crystal & symmetry & case & method & remark & quadrupole coupling eQVzz/h of ⁹¹Zr [MHz] \\
\hline
ordered Hf$_{0.5}$Zr$_{0.5}$O$_2$ & Pc & Ta incorporated on the Hf sublattice adjacent to F incorporated on the O sublattice, polar orthorhombic phase, Hf and Zr in alternate (001) planes, charge -1, spin 1/2, on the O site with 2 Hf and 2 Zr at a mean 2.19 Å, about C1 symmetry, nucleus: Zr with 7 O at 2.04 to 2.31 Å, 3.17 Å from the atom with the most spin & PBEsol on HSE06 geometries & not checked against measurements; this charge is never the stable one & -24.9 \\
m-ZrO$_2$ & - & Nb incorporated on the Zr sublattice adjacent to Cl incorporated on the O sublattice, charge +1, spin 1/2, on the O site with 3 Zr at a mean 2.09 Å, about C1 symmetry, nucleus: Zr with 7 O at 2.05 to 2.26 Å, 3.48 Å from the atom with the most spin & DD-PBE0 on HSE06 geometries & not checked against measurements & -22.2 \\